At the r2SCAN+rVV10 level, a surface Si atom (bonded to 3 Si, and to C of the adsorbate; 0.3 Å below the adsorbate-free surface's top heavy atom) beside intact adsorbed CoCp(CO)2 on bare Si(100), with buckled dimers (p(2×2)) (coverage 0.85 per nm²) (remark: partly dissociated, with a bond stretched by over 18%) shows a length of the shortest silicon–silicon bond of 2.36 Å, a longest Si–Si bond of 2.37 Å and a Si–C(ads) bond length of 1.91 Å.